crystal & symmetry & method & result \\
\hline
RbV2MoO8 & P-1 & r2SCAN+U & distance to the next valence band of its spin 1.30 eV \\
Al2Pd3Zr3 & P63/mcm & DFT (r2SCAN) & interband ε2 (3 eV) 13; interband ε2 (5 eV) 9.7 \\
WRb3O3F3 & R3 & r2SCAN shifted to the HSE06 gap & refractive index at 589 nm (across c) 1.68; refractive index at 589 nm (along c) 1.57 \\
RhAg2Ga8 & C2/m & DFT (r2SCAN) & field gradient Vzz (Rh) -3.46 ×10²¹ V/m²; field gradient's asymmetry (Rh) 0.51; field gradient Vzz (Ag) 5.03 ×10²¹ V/m²; field gradient's asymmetry (Ag) 0.75 \\
MgLaTlBr6 & P-31c & r2SCAN+rVV10 & energy above hull 81 meV/atom; cohesive energy 3.66 eV/atom; density 4.45 g/cm³; formation energy with spin-orbit coupling -1.714 eV/atom \\
Y4NSe2S & P2/m & DFT (r2SCAN) & field gradient Vzz (N) -0.64 ×10²¹ V/m²; field gradient's asymmetry (N) 0.20; quadrupole coupling size (N) 0.314 MHz; highest NQR line (N) 0.251 MHz; field gradient Vzz (S) -1.11 ×10²¹ V/m²; field gradient's asymmetry (S) 0.83 \\
PtMgBa & P4/nmm & DFT (r2SCAN) & unscreened plasma energy of free electrons 3.19 eV; least unscreened plasma energy over polarisations 2.41 eV; lowest plasmon 6.96 eV; plasmonic quality −ε1/ε2 at 633 nm 0.46; sunlight absorbed by an opaque piece 43 %; daylight through a 10 nm film 41 % \\
La2ScPt4Al3 & P-4m2 & DFT (r2SCAN) & colour CIELAB (L*) 75; colour CIELAB (a*) 1; colour CIELAB (b*) 6; colour CIELAB (C*) 6 \\
RhFe2Ti3 & P4/mmm & DFT (r2SCAN) & magnetisation 0.12 T; spin polarisation at Fermi level 39 % \\
Ba3Ru2TaO9 & P63/mmc & DFT (r2SCAN) & states at Fermi level with spin-orbit coupling 0.25 per eV per atom \\
MgScCa2O & P4/mmm & DFT (r2SCAN) & field gradient Vzz (Ca) -1.15 ×10²¹ V/m²; field gradient's asymmetry (Ca) 0.95; quadrupole coupling size (Ca) 1.13 MHz; highest NQR line (Ca) 0.219 MHz; field gradient Vzz (Sc) -8.70 ×10²¹ V/m²; field gradient's asymmetry (Sc) 0.00 \\
AlAuCa & P-62m & DFT (r2SCAN) & reflectance (450 nm) 55 %; reflectance (550 nm) 58 %; reflectance (633 nm) 50 %; reflectance (650 nm) 52 % \\